r²SCAN run on HfNiGa [P-62m], +3% uniaxial strain along [0001], other dimensions held finished: calculated band gap = 0.00 eV
evGW@r2SCAN run on In3Sc2N5 [C2/m] finished: calculated band gap = 2.36 eV
GLLB-SC run on AlBN2 [P-4m2], +1.5% biaxial strain in the (110) plane finished: calculated band gap = 4.65 eV
M08-SO run on C2H3AuClN [P21/m], at 2 GPa finished: calculated band gap = 6.31 eV
r2SCAN-L run on BaLa2CdS5 [I4/mcm] finished: calculated band gap = 1.43 eV
GW (G0W0 from PBEsol) run on silver disilicate [P2/c], -1.5% axial strain in the [010] direction finished: calculated band gap = 1.06 eV
LDA run on Rb3SiH7 [P4/mbm] finished: calculated band gap = 2.48 eV
DD-r2SCANH run on CaMgTi4O10 [Amm2], -1% uniaxial strain along [001] finished: calculated band gap = 6.11 eV
HSE12s run on TiSi2 [P6422] finished: calculated band gap = 0.00 eV; vs experiment: TiSi2 (ε): band gap 0 eV (metallic, no gap)
HSE run on W3Au [Pm-3n], +0.8% axial strain in the [111] direction finished: calculated band gap = 0.00 eV
MS0 run on C8H28F10N4O2Ti2 [P2_1/c] (remark: not the ground state) finished: calculated band gap = 1.16 eV
r²SCAN run on V3Ag [Pm-3m], at 7.5 GPa finished: calculated band gap = 0.00 eV
DD-r2SCANH run on Cs2SF2Br4 [I4/mmm] finished: calculated band gap = 3.32 eV
rSCAN run on RhCu2Al4 [Cmmm] finished: calculated band gap = 0.00 eV
BEEF-vdW run on Mn2Fe2Ni3 [R3m], at 15 GPa finished: calculated band gap = 0.00 eV
LDA run on C11H15AgCl2N2O2 [P1] finished: calculated band gap = 0.75 eV